DFT results

bare (0001)-oriented titanium surface, Cl atom (in Cl4Mo; bonded to Mo, and to 2 Ti of the surface) of the adsorbed product of the step MoCl5 → MoCl4* + Cl*, at a coverage of 0.84/nm² by r2SCAN+rVV10 (remark: the product may have lower forms) → interatomic distance between bonded Cl and Mo atoms 2.51 Å, length of the shortest bond from chlorine to surface titanium 2.50 Å, longest Cl–Ti bond length to the surface 2.60 Å, height above the topmost non-hydrogen atom of the adsorbate-free surface 2.2 Å